DFT results

With DFT (PBEsol), we obtain for a lone Mo adatom on Cu(100) with Mo substituting for one in four surface-layer atoms (remark: the added element's arrangement is assumed) an adatom–Mo bond length (shortest) at the most stable site of 2.08 Å, a zad − z_top(clean) at the lowest-energy site of 1.45 Å, a Bader charge at the most stable site of 0.27 e and an adatom local spin magnetic moment, magnitude, by Hirshfeld analysis at the energetically most favorable site of 0.08 Bohr magnetons.

With DD-PBE0 on r2SCAN geometries, we obtain for a single Ru atom inserted into the a-Si:H network at 10 at.% H (averaged over the lowest-energy site in each cell) (remark: not checked against measurements; a learned potential made the glass; an electronic state is unsure) a (0/-) acceptor level above the valence band of 0.89 eV.

With ωB97M-V with measured sublimation enthalpies, we obtain for the reaction 1/2 [RhCl(CO)2]2(g) + 1/2 HCOOH(g) → Rh(s) + 1/2 CO2(g) + 2 CO(g) + HCl(g) (remark: this method missed its lab check) a 298 K reaction enthalpy of 0.48 eV.

With transition-state theory on HSE06-D3(BJ)//r2SCAN+rVV10, we obtain for the reaction O-H* + Hf(NMe2)4 → O-Hf(NMe2)3* + HNMe2 (Hf(NMe2)4 = tetrakis(dimethylamido)hafnium) at a full inhibitor layer of methanesulfonic acid (bound by MeSO3H + OH* → CH3SO3* + H2O; 3.4 per nm²) on amorphous SiO2 with 4.1 OH per 100 Å² of surface (10 Pa gas pressure, 1.45 nm² cell) (remark: not checked against measurements; from a constrained structure, not a true saddle; one patch of a glass that a learned potential made; the slab has a lower form; with estimated vibrations) a log10 of the net turnover frequency in s⁻¹ at 150 °C, neglecting competing reactions of -17.6, a log10 of the net turnover frequency in s⁻¹ at 250 °C, neglecting competing reactions of -15.2 and a log10 of the net turnover frequency in s⁻¹ at 350 °C, neglecting competing reactions of -13.6.